Computed values

monoclinic gallium sesquioxide, H in an interstitial position neighboring Ga-site Ti, charge +1, spin 1/2, on the Ga site with 6 O at a mean 2.00 Å, about C1 symmetry, nucleus: Ga with 4 O at 1.83 to 1.86 Å, 3.33 Å from the atom with the most spin by DFT-HSE06 (remark: rough, as it's sensitive to the k-mesh; the isotropic part lacks core polarization) → isotropic ⁶⁹Ga hyperfine coupling a 39.7 MHz, axial ⁶⁹Ga hyperfine coupling b (A∥ = a + 2b) 1.48 MHz
GaN (gallium mononitride), Ga-site Au, charge +1, spin 3/2, about C3v symmetry, nucleus: Ga with 4 N at 1.94 to 1.95 Å, 5.52 Å from the atom with the most spin, mean of 3 alike by DFT-HSE06 (remark: the isotropic part lacks core polarization) → isotropic ⁶⁹Ga hyperfine coupling a -2.36 MHz, axial ⁶⁹Ga hyperfine coupling b (A∥ = a + 2b) 0.14 MHz